According to r2SCAN+rVV10, the band of the bend of SiH bonded to Ge and two Si (2 modes per cell) at the reacting site after the step BH3(g) → BH2* + H* (at two bonded surface atoms (bare Ge and bare Ge)) on otherwise hydrogen-covered silicon (110) face (slab model with a cell area of 1.3 nm²) (remark: the product may have lower forms) has an intensity-weighted centroid of the harmonic frequencies of 627 cm-1 and a vibrational wavenumber in the harmonic approximation with hydrogen exchanged for deuterium of 473 cm-1. At the r2SCAN+rVV10 level, wurtzite AlN with In on 4.17% of the cation sites and Gd on 4.17% of the cation sites (stress-free, one quasi-random Al44In2Gd2N48 cell, lowest unconstrained path found for polarization reversal in 48 formula units) (remark: 4f levels left out) shows a transition-state volume per cation of 22.07 Å³, a ratio of lattice constants c/a at the transition state of 1.602 and a calculated energy gap (at the transition state) of 3.63 eV. According to RPBE//rev-vdW-DF2, the reaction CH3CCH* → CH3CC* + H* on Al-terminated Ni2Al3(10-11) has a reaction barrier measured from the adsorbed reactant of 1.47 eV and an apparent activation barrier, referenced to the gas-phase reactant of -0.41 eV. According to DD-RSH-CAM, Ta incorporated on the Zn sublattice in inverse spinel O<sub>4</sub>SnZn<sub>2</sub> in P4<sub>1</sub>22, No. 91 (4a site, CN = 6 (O), d<sub>avg</sub> = 2.13 Å) (remark: a lower state may be missing; spin-orbit coupling matters here, and is left out; less sure for a partly filled d or f shell; the host's gap may be too wide) has a (3+/2+) triple donor level above the valence band of 4.12 eV and a (3+/2+) triple donor level below the conduction band of 0.66 eV. According to HISS + transition-state theory with a kT/h prefactor, a Ge dangling bond with mixed back-bonding (two Si, one Ge) near SiO<sub>2</sub>-covered relaxed Si<sub>0.75</sub>Ge<sub>0.25</sub>(001) (1.4 Å into the Si0.75Ge0.25 from interface 1, total charge 0, reaction: Ge• + H2O → Ge-OH + H) (remark: one path at one site in one model; the bonds that change differ from those named; the released atom ends up bonded, not free; more than one step, with one saddle converged; the products have a lower arrangement; not checked against measurements) has a base-10 logarithm of the reverse rate constant (s⁻¹) including zero-point energy at 125 °C of -0.5 and a base-10 logarithm of the reverse rate constant (s⁻¹) including zero-point energy at 400 °C of 5.2. At the r2SCAN-D4//rev-vdW-DF2 level, solid Pt(C8H11O2)2 (C8H11O2 has SMILES CC(=O)C1=C([O-])CCCC1) (molecular crystal, space group Pbca, 4 formula units per primitive cell, hypothetical packing copied from the Pd analogue) (remark: the same calculation in rev-vdW-DF2 missed its lab check on differences between like compounds) shows a static energy of sublimation ΔE<sub>sub</sub>, phonons and molecular vibrations excluded of 156.9 kJ mol⁻¹, a sublimation enthalpy at 298 K from the static energy with a −2RT correction of 152.0 kJ mol⁻¹ and a D4 term of the sublimation energy excluding zero-point and thermal effects of 92.4 kJ mol⁻¹. According to PBEsol on rescaled r2SCAN geometries, one sulfur atom introduced into the amorphous Ti<sub>35</sub>Si<sub>22</sub>N<sub>43</sub> structure (single structural model, most stable position, neighboring titanium atoms at 2.42, 2.45, 2.49 and 2.59 Å, no zero-point correction) (remark: not checked against measurements; a site's energy may be too low, if the glass itself settled; a most stable site has a host atom moved to another place, and a lower one may have been missed; a learned potential made the glass) has a solution energy per atom at the energetically most favourable site, relative to spin-triplet S<sub>2</sub>(g) of -1.76 eV. At the PBEsol ΔSCF on r2SCAN geometries level, Ta on Ti's site in rutile TiO2 in P42/mnm (charge +1, atom: Ti with 6 O at 1.94 to 1.99 Å, 4.6 Å from the defect) (remark: such values missed their lab check, which had only other elements) shows a Ti 2p XPS chemical shift relative to the defect-free host of -0.02 eV. At the r2SCAN+rVV10 level, Al in an interstitial position in CdMg<sub>3</sub>Te<sub>4</sub> in P-43m, No. 215 (chemically ordered alloy) shows a net atomic charge of Al from Bader analysis, defect charge state +3 of 2.01 e, a net atomic charge of Al from Bader analysis, defect charge state +1 of 0.42 e, a net atomic charge of Al from Bader analysis, defect charge state 0 of 0.43 e and a net atomic charge of Al from Bader analysis, defect charge state -1 of 0.50 e. At the RPBE-D3//r2SCAN+rVV10 level, AlEt3 adsorbed on Si0.5Ge0.5(100)-(2×1), with one Cl on each dimer atom (intact molecule, surface coverage 0.82 nm^-2) (remark: not checked against measurements; one random arrangement of the alloy; counts from the monomer, though the vapour can be largely dimers; at best metastable, as a reacted form is lower in r2SCAN+rVV10) shows an electronic adsorption energy ΔE<sub>ads</sub>, exothermic negative of -0.50 eV. According to HSE06, Mg on Hf's site next to a vacancy of O in HfO2 in Pca21 (charge +1, spin 1/2, on the O site with 3 Hf at a mean 2.10 Å, about C1 symmetry, nucleus: O with 3 Hf at 2.04 to 2.23 Å, 2.56 Å from the atom with the most spin) (remark: this charge is never the stable one; the electron may be partly the host's own) has a ¹⁷O principal hyperfine coupling constant (smallest in magnitude) of -0.69 MHz, a ¹⁷O HFC principal value A<sub>ii</sub> (second largest in magnitude) of -0.93 MHz, a ¹⁷O principal hyperfine coupling constant (largest in magnitude) of -44.2 MHz and a core-polarization contribution to the ¹⁷O isotropic hyperfine coupling constant of 12.1 MHz. At the RPBE on r2SCAN geometries level, vacancy-mediated migration of Pt in RhSi in Pnma, No. 62 (substitutional on the Rh site, paired with a Rh vacancy, b < a < c setting, chemical potentials limited by the elemental phases or spontaneous vacancy formation, competing compounds neglected) (remark: the same calculation in r2SCAN missed its lab check; diffusion in real samples may be far faster) shows an activation energy for diffusion including vacancy formation in the rhodium-rich limit of 5.26 eV and an activation energy for diffusion including vacancy formation in the silicon-rich limit of 3.68 eV. According to PBEsol on HSE06 geometries, C on Si's site next to Ti on Si's site in β-Si3N4 in P63/m (charge -1, spin 1/2, about Cs symmetry, nucleus: Ti with 5 N at 1.93 to 2.42 Å, part of the defect and with the most spin) (remark: transition-metal guests' couplings missed their lab check; the orbital term is left out, and may be large) has a ⁴⁷Ti anisotropic hyperfine coupling b (A∥ = a + 2b) of -11.7 MHz. According to PBEsol with a finer k-mesh on r2SCAN+rVV10 geometries, a short-circuited TiN(111)/Hf<sub>0.5</sub>Zr<sub>0.5</sub>O<sub>2</sub>(001)/TiN(111) capacitor with a polar Pca2_1 film and Ti-terminated electrodes (8 cation planes thick, ordered alloy, rock-salt TiN strained to fit the film, single domain, polarization counted from cubic fluorite, with Ga in place of all the outermost cations and 1/2 O removed for each outermost cation at its top interface) (remark: not checked against measurements; an interface reacted) has an energy difference between the two polarisation directions (upward minus downward) of -0.76 J/m^2. According to PBEsol, perovskite SrZrO<sub>3</sub>:(La,K) with 1 La and 1 K on the Sr sublattice, 8 formula units (most stable configuration found, stress-free, Pm symmetry, pseudocubic setting (a ≤ b ≤ c)) (remark: not checked against measurements) has a lattice constant a of 4.087 Å, a b lattice parameter of 4.088 Å, a cell parameter along the c axis of 4.099 Å, a volume per f.u. of 68.47 Å³, a mean angle subtended at a shared anion by adjacent octahedral cations of 155.5 ° and a largest cell-angle deviation Δθ<sub>max</sub> from 90° of 0.5 °. According to RPBE ΔSCF on r2SCAN+rVV10 geometries, a C atom (bonded to N and 3 C; one of 2 alike) of intact adsorbed SiH2(NHtBu)2 on (0001) face of ruthenium with 25% of its hcp hollows filled by oxygen in a 2×2 superstructure (θ = 0.57 nm⁻²) (remark: not checked against measurements; at best metastable, as a reacted form is lower) has a core-level C 1s binding-energy shift (relative to C bonded to N and 3 C in gaseous SiH2(NHtBu)2, after adding the adsorbate-free surface's work function) of -0.50 eV.